DFT results

1. isolated system of one neutral aluminum atom and one neutral phosphorus atom, lowest electronic state found, the interaction energy over the bare nuclei's repulsion: scalar-relativistic r2SCAN (remark: not checked against measurements) φ(r = 1.5 Å) 0.00293, φ(r = 1.6 Å) 0.00145, φ(r = 1.8 Å) -0.000372, φ(r = 2 Å) -0.00148
2. isolated system of one neutral phosphorus atom and one neutral sulfur atom, lowest electronic state found, the interaction energy over the bare nuclei's repulsion: scalar-relativistic r2SCAN (remark: not checked against measurements) φ(r = 0.125 Å) 0.434, φ(r = 0.15 Å) 0.380, φ(r = 0.2 Å) 0.294, φ(r = 0.25 Å) 0.231, φ(r = 0.3 Å) 0.187, φ(r = 0.35 Å) 0.158
3. isolated system of one neutral cobalt atom and one neutral lead atom, lowest electronic state found, the interaction energy over the bare nuclei's repulsion: scalar-relativistic r2SCAN (remark: not checked against measurements) φ(r = 0.35 Å) 0.0863, φ(r = 0.4 Å) 0.0674, φ(r = 0.45 Å) 0.0537, φ(r = 0.5 Å) 0.0431, φ(r = 0.6 Å) 0.0275, φ(r = 0.7 Å) 0.0179
4. isolated system of one neutral zirconium atom and one neutral mercury atom, lowest electronic state found, the interaction energy over the bare nuclei's repulsion: scalar-relativistic r2SCAN (remark: not checked against measurements) φ(r = 0.8 Å) 0.0123, φ(r = 0.9 Å) 0.00841, φ(r = 1 Å) 0.00583